{"formula": "I4/mmm Bi2O2Te(103) on R-3m KBiS2(10-14)", "xc": "r2SCAN+rVV10", "work of separation [J/m²]": 0.667, "shortest distance across [Å]": 2.42, "interface dipole [eV]": 0.700}
{"formula": "Pnma TiSi (001) grown on P4̄m2 HgCdTe₂ (100) [zincblende (110)]", "xc": "r2SCAN+rVV10", "shortest distance across [Å]": 2.66, "interface dipole [eV]": -0.386}
{"formula": "hexagonal Pd₂Si", "xc": "r2SCAN with HSE06's edges", "Schottky barrier for electrons against GaN(10−10) by r2SCAN with HSE06's edges [eV]": 1.34, "Schottky barrier for holes against GaN(10−10) by r2SCAN with HSE06's edges [eV]": 1.86}
{"formula": "Fm3̄m TiN (100)/C2/m BiSe₂ (100)", "xc": "r2SCAN+rVV10 with HSE06 band edges", "remark": "this method failed a lab check: a barrier's change between two metals on one substrate", "hole barrier [eV]": 0.565}
{"formula": "Fm3̄m Al (111) grown on I4/mcm FeSn₂ (100)", "xc": "r2SCAN+rVV10", "work of separation [J/m²]": 2.61, "shortest distance across [Å]": 2.42, "contact potential [eV]": 0.173}
{"formula": "I4/m Nb5Te4(110) on Pnma GeSe(100)", "xc": "r2SCAN+rVV10 with HSE06 band edges", "remark": "this method failed a lab check: a barrier's change between two metals on one substrate", "electron barrier [eV]": 0.549, "hole barrier [eV]": 0.783}
{"formula": "P4₂/nmc HfO₂ (100) grown on Fm3̄m GeTe (110)", "xc": "r2SCAN+rVV10", "work of separation [J/m²]": 0.810, "shortest distance across [Å]": 1.87, "interface dipole [eV]": -1.35}
{"formula": "F4̄3m CdTe (100) grown on P4̄m2 HgCdTe₂ (001) [zincblende (100)]", "xc": "r2SCAN+rVV10", "work of separation [J/m²]": 0.678, "shortest distance across [Å]": 2.82, "interface dipole [eV]": 0.000555}